When the reaction Si2H5(g) + e⁻ → SiH3SiH⁻(g) + H(g) is calculated with r2SCAN-D4//ωB97X-D3(BJ) (remark: not checked against measurements), the 0 K thermochemical threshold energy is 1.38 eV.
We ran DFT-r2SCAN on one additional N atom incorporated in an amorphous Ta4N5 matrix (energetically preferred site at half saturation, equilibrated with an ideal N2 gas reservoir, averaged over cells) (remark: not checked against measurements; the glass itself settled at a site, which makes this unsure; a most stable site has a host atom moved to another place, and a lower one may have been missed; a learned potential made the glass) and found that its log₁₀(p/bar) of the gas at 25 °C is -52.3, its log₁₀(p/bar) of the gas at 100 °C is -39.9 and its log₁₀(p/bar) of the gas at 400 °C is -18.1.
When the reaction H2* + O* → OH* + H* on Si-terminated hexagonal MoSi2(10-11) is calculated with rev-vdW-DF2, the r‡(H–H), breaking bond is 0.88 angstrom, the length of the forming H-O bond in the transition state is 1.48 angstrom, the rigid-slab imaginary frequency at the first-order saddle point, given as a positive number is 798 cm-1, the Bader charge on the adsorbate in the transition state (net) is -1.37 e and the E_ZPE(TS) − E_ZPE(IS) is 0.05 eV.
We ran DFT-r2SCAN on an H atom (neighbours In at 1.85 Å (which has 5 O), In at 1.97 Å (5 O); nearest O at 2.46 and 2.50 Å) at an O vacancy holding one H (charge -1; as H on metal; the missing O was bonded to 4 In; nearest metals Ga at 1.7 Å, In at 1.7 Å, In at 1.8 Å, In at 3.2 Å and Zn at 3.6 Å) in amorphous oxide with a metal composition of In:Ga:Zn = 4:1:1 (remark: such values missed their lab check, which had only other elements; a learned potential made the glass; it may ionize in a larger cell; metals trap two of the electrons, and in HSE06 such forms are almost never as stable as charge +1) and found that its ²H quadrupole coupling constant C_Q is 0.061 MHz and its EFG tensor asymmetry is 0.05.
When WCl6 adsorbed on bare α-Al2O3(0001) (coverage 0.73 per nm², intact) is calculated with RPBE-D3//r2SCAN+rVV10 (remark: not checked against measurements; at best metastable, as a reacted form is lower in r2SCAN+rVV10), the energy of adsorption, negative when adsorption is favorable is -1.01 eV.
When the gas-phase electron-impact dissociative ionization e + GaF3 → GaF2⁺ + F + 2e is calculated with ωB97M-V//ωB97X-D3(BJ) (remark: not checked against measurements), the 0 K thermochemical threshold energy is 14.33 eV.
When gaseous TeI2 is calculated with PBE0-D3(BJ), the interatomic distance between the central tellurium atom and the iodine atom of the ligand is 2.681 angstrom, the IAO atomic charge at the Te center is 0.21 e and the Bader charge of the central Te atom is 0.36 e.
We ran transition-state theory on r2SCAN+rVV10 on the reaction ZrCl4 → ZrCl3* + Cl* at a full inhibitor layer of butanethiol (bound by BuSH → C4H9* + S* + ½ H2; 2.7 per nm²) on clean W(110) surface (1.48 nm² surface unit cell, gas-phase pressure of 10 Pa) (remark: not checked against measurements; from a constrained structure, not a true saddle; the inhibitors move aside, over an unknown barrier; the product can fall back, so it assumes a further step that takes 1 s; the top may be a constrained point on the way into the layer; with estimated vibrations) and found that its log10(net TOF / s⁻¹) at 150 °C, without competing reactions is -3.7, its log10(net TOF / s⁻¹) at 250 °C, without competing reactions is -5.6 and its log10(net TOF / s⁻¹) at 350 °C, without competing reactions is -6.9.